Compound & Symmetry & Theory & Result \\
\hline
Mg2SSe & P-4m2 & Boltzmann equation in r2SCAN+rVV10 & off-diagonal fraction κ_OD/κ_L at 300 K (BTE, r2SCAN) 0.39 %; ratio of κ_L in the most conductive direction to that in the least conductive at 300 K (Boltzmann transport, r²SCAN) 1.28; smallest principal value of the lattice thermal conductivity tensor at 300 K from the Boltzmann transport equation with r²SCAN 16.52 W m-1 K-1; average frequency-normalised phonon linewidth at 300 K (Boltzmann transport, r2SCAN) 0.73 %; r²SCAN+rVV10 κ_l,avg at T = 300 K 19.6 W m-1 K-1 \\
Pt3Se4 & R-3m & r2SCAN meta-GGA & shear modulus of elasticity 29 GPa; Young's modulus 73 GPa \\